Calculated properties

Within SevenNet-0 (machine-learned potential), MgZnO2 (P3m1) (P3m1 order with 50% unlike pairs) is found to have an energy difference ΔE with respect to the P3m1 arrangement having 33% dissimilar-atom pairs of -2.235 meV/atom.